Task: estimate the PBE result for GaCuAsCl (Cc).
Answer: bulk modulus 24 GPa

Q: What does MEAM (force field) give for intermetallic MgAl7 (R-3m)?
A: The bulk modulus is 71 GPa.

Q: What does MACE-MPA-0 (machine-learned potential) give for Hf2Al3NbC6 (C2)?
A: The bulk modulus is 193 GPa.

Task: estimate the MACE-MPA-0 (machine-learned potential) result for ordered Ca5Zn0.5Cd0.5O6 (C2/m).
Answer: bulk modulus 107 GPa

Task: estimate the PBE result for In4Al4P4SbAs3 (R3m).
Answer: bulk modulus 60 GPa

When Al2O3 (trigonal, R-3c) is measured, the bulk modulus is 251 GPa (polycrystal, 293 K).
Q: What does PBE give for theta-Al2O3 (C2/m)?
A: The bulk modulus is 184 GPa.

Task: estimate the PBE result for ordered Mg0.5CdZn0.5SO (Amm2).
Answer: bulk modulus 69 GPa

Q: What does MACE-MPA-0 (machine-learned potential) give for YSc7N8 (R-3m)?
A: The bulk modulus is 182 GPa.

Q: What does r2SCAN+rVV10 give for the aluminum indium sulfide AlInS3 (R3c)?
A: The bulk modulus is 94 GPa.

Task: estimate the MACE-MPA-0 (machine-learned potential) result for intermetallic MoAg (P21/m).
Answer: bulk modulus 136 GPa

Task: estimate the PET-OMAD-S (machine-learned potential) result for Ga3BP4 (R3m).
Answer: bulk modulus 94 GPa

Q: What does MACE-MPA-0 (machine-learned potential) give for intermetallic HfZrAl (Ima2)?
A: The bulk modulus is 107 GPa.

Task: estimate the GFN1-xTB (tight binding) result for SnGe2Si9 (P31m).
Answer: bulk modulus 82 GPa

Q: What does PET-OMat-S (machine-learned potential) give for ordered PdGe0.5Si0.5 (Pm)?
A: The bulk modulus is 133 GPa.

Q: What does MACE-MPA-0 (machine-learned potential) give for BaSrRh4Ge4 (C2/m)?
A: The bulk modulus is 60 GPa.

Q: What does PBE give for the hafnium tantalum niobium carbide HfTaNbC3 (I4mm)?
A: The bulk modulus is 288 GPa.

Task: estimate the PBEsol result for Zn3BeS3Se (R3m).
Answer: bulk modulus 79 GPa

Q: What does PET-MAD-S 1.6 (machine-learned potential) give for SnGe4C (P3m1)?
A: The bulk modulus is 69 GPa.

Task: estimate the PET-OMat-S+D3(BJ) (machine-learned potential) result for Ag2CuTeS3Cl (Cm).
Answer: bulk modulus 46 GPa

Task: estimate the GFN1-xTB (tight binding) result for ordered Si0.75Ge0.25 (P-4m2).
Answer: bulk modulus 81 GPa

Task: estimate the MACE-MPA-0 (machine-learned potential) result for the iron nickel boride Fe3NiB2 (Fmm2).
Answer: bulk modulus 224 GPa

Q: What does SevenNet-l3i5 (machine-learned potential) give for ordered Sn0.5Si0.5HfO4 (Pmmm)?
A: The bulk modulus is 224 GPa.

Q: What does PET-OMAD-S+D3(BJ) (machine-learned potential) give for ordered In0.5Ga0.5S0.75Te0.25 (Cm)?
A: The bulk modulus is 30 GPa.

Task: estimate the SevenNet-0 (machine-learned potential) result for the hafnium tungsten oxide HfWO4 (Pc).
Answer: bulk modulus 153 GPa

Task: estimate the MACE-MPA-0 (machine-learned potential) result for the platinum palladium germanide PtPdGe2 (Pmn21).
Answer: bulk modulus 129 GPa

Q: What does MACE-MPA-0 (machine-learned potential) give for NbSiC2 (P63mc)?
A: The bulk modulus is 124 GPa.

In experiments on Fe (α, Im-3m), the bulk modulus is 168 GPa (300 K).
Task: estimate the PW91 result for elemental iron (Fm-3m) (remark: doubtful).
Answer: bulk modulus 306 GPa

Q: What does PBE give for Si4GeC3 (P-43m)?
A: The bulk modulus is 152 GPa.

Q: What does PET-OMat-S+D3(BJ) (machine-learned potential) give for ordered In0.5Ga0.5S (P-6m2)?
A: The bulk modulus is 32 GPa.

Q: What does MACE-MPA-0 (machine-learned potential) give for Cr4Fe3RuN2 (I4/mmm)?
A: The bulk modulus is 205 GPa.

Q: What does r2SCAN give for ordered Cd0.5Zn0.25Hg0.25Te (Cm)?
A: The bulk modulus is 42 GPa.

Q: What does MACE-MPA-0 (machine-learned potential) give for the nickel silicide Ni7Si4 (P-6m2)?
A: The bulk modulus is 180 GPa.